Ru2Ni (P-3m1, #164) / revPBE (remark: doubtful: it includes the strain energy of another functional's geometry) / enthalpy of formation 0.17 eV/atom
CuAgGa2O4 (P3m1), 1 + 1 superlattice / DFT (PBE) (remark: doubtful: it includes the strain energy of another functional's geometry) / enthalpy of formation -0.92 eV/atom
FeSeS (Pmn21, #31) / DFT (PBE) (remark: doubtful: it includes the strain energy of another functional's geometry) / enthalpy of formation -0.40 eV/atom
tin ditelluride, two-dimensional crystal / PBE+D3(BJ) / enthalpy of formation 0.03 eV/atom
FeW (P4/mmm, #123), 3/3 superlattice / RPBE (remark: doubtful: it includes the strain energy of another functional's geometry) / enthalpy of formation 0.12 eV/atom
ZnPbHg2S2Te2 (P3m1, #156), 1/1 superlattice / r2SCAN meta-GGA / enthalpy of formation -0.30 eV/atom
Sc2O3 (P-3m1) / DFT (PBEsol) / enthalpy of formation -3.55 eV/atom; vs lab value: Sc2O3 (Ia-3): formation enthalpy = -455.4 kcal/mol, or -3.95 eV/atom (298 K)
Cd2AsBr, sheet / PBE+D3(BJ) / enthalpy of formation -0.25 eV/atom